Calculated properties

When InSc2BN4 in Cm, monoclinic (+0.75% biaxial strain in the (010) plane) is calculated with GGA-PBEsol, the longest distance from Sc to its first shell of neighbours is 2.330 Å and the strain normal to the (010) plane is -0.905 %. When GeSc2Se2Te2 in Imm2, orthorhombic (-1% uniaxial strain along [010]) is calculated with GGA-PBEsol, the longest distance from Sc to its first shell of neighbours is 2.911 Å and the mean transverse strain is 0.107 %. We ran GGA-PBEsol on Sc2InAlN4 in Pmmm, orthorhombic (at 20 GPa) and found that its longest distance from Sc to its first shell of neighbours is 2.178 Å and its change in volume is -7.748 %. When Y3Sc2AlN6 in Cm (+1.6% biaxial strain in the (100) plane) is calculated with r²SCAN, the longest distance from Sc to its first shell of neighbours is 2.374 Å and the strain normal to the (100) plane is -1.288 %. When ScSbSeTe2 in P2_1/m, monoclinic (-4.5% biaxial strain in the (001) plane) is calculated with r2SCAN+D3(BJ), the longest distance from Sc to its first shell of neighbours is 3.008 Å and the strain normal to the (001) plane is 4.414 %. When ScTaO4 (scandium tantalate) in Cmmm, orthorhombic (-0.8% biaxial strain in the (001) plane) is calculated with GGA-PBEsol, the longest distance from Sc to its first shell of neighbours is 2.125 Å and the strain normal to the (001) plane is 0.487 %. When orthorhombic LaScO3 in Pnma is calculated with GGA-PBEsol, the longest distance from Sc to its first shell of neighbours is 2.107 Å. We ran GGA-PBEsol on Sr2ScTaO6 in C2/c, monoclinic (+1% biaxial strain in the (001) plane) and found that its longest distance from Sc to its first shell of neighbours is 2.109 Å and its strain normal to the (001) plane is -0.835 %. We ran GGA-PBE on ScPb2TaO6 in Amm2, orthorhombic (+1.5% biaxial strain in the (100) plane) and found that its longest distance from Sc to its first shell of neighbours is 2.218 Å and its strain normal to the (100) plane is -1.006 %. When Sc2In2AlGaN6 in Pm, monoclinic (-1% biaxial strain in the (010) plane) is calculated with GGA-PBE, the longest distance from Sc to its first shell of neighbours is 2.335 Å and the strain normal to the (010) plane is 0.548 %. We ran GGA-PBEsol on ScVSiGe in Pmc21 (-0.8% biaxial strain in the (100) plane) and found that its longest distance from Sc to its first shell of neighbours is 2.830 Å and its strain normal to the (100) plane is 0.716 %. We ran GGA-PBEsol on ScCoSi in Pnma, orthorhombic (-1.5% uniaxial strain along [100]) and found that its longest distance from Sc to its first shell of neighbours is 3.301 Å and its mean transverse strain is 0.457 %. When Sc2InGa3N6 in Pm, monoclinic (+0.75% biaxial strain in the (010) plane) is calculated with GGA-PBEsol, the longest distance from Sc to its first shell of neighbours is 2.295 Å and the strain normal to the (010) plane is -0.417 %. We ran r²SCAN on InSc3N4 in Pmm2, orthorhombic (+3% biaxial strain in the (001) plane) and found that its longest distance from Sc to its first shell of neighbours is 2.345 Å and its strain normal to the (001) plane is -3.507 %. We ran GGA-PBEsol on Sc2Au2O3Se3 in C2, monoclinic (-1% uniaxial strain along [100]) and found that its longest distance from Sc to its first shell of neighbours is 1.942 Å and its mean transverse strain is 0.532 %. We ran GGA-PBEsol on Sc2Ti2O7 in C2/m, monoclinic (+0.75% uniaxial strain along [100]) and found that its longest distance from Sc to its first shell of neighbours is 2.168 Å and its mean transverse strain is -0.314 %.